DFT results

The (201) surface plane of CoNiSi₄ (#123) (spin-unpolarized) was studied in DFT (r2SCAN), where its surface energy σ equals 1.7 J/m².